hydroxylated monoclinic HfO2 (-111) facet with 2.3 terminal OH and 2.3 μ-OH groups per nm², N atom (in C12H30HfN3; bonded to 2 C and Hf, and to Hf of the surface; one of 2 alike) of the adsorbed product of the step O-H* + Hf(NEt2)4 → O-Hf(NEt2)3* + HNEt2, surface coverage 0.76 nm⁻² by PBEsol ΔSCF on r2SCAN+rVV10 geometries (remark: not checked against measurements; the product may have lower forms) -> ΔBE(N 1s) relative to N bonded to 2 C and Hf in Hf(NEt2)4(g) 0.27 eV
HfZrO4 (Pc), substitutional C on the O site, on the O site with 2 Hf + 2 Zr neighbours at a mean 2.19 Å, and after electron capture on the O site with 2 Hf + 2 Zr neighbours at a mean 2.19 Å, net spin 0 μB at charge +4 and 1 μB at charge +3, metastable at charge +3 by DD-r2SCAN (remark: it has rearranged away from the named sites) -> mass-weighted lattice relaxation ΔQ between the +4 and +3 charge states 4.59 amu^½ Å, largest atom displacement on changing charge state, +4/+3 0.30 Å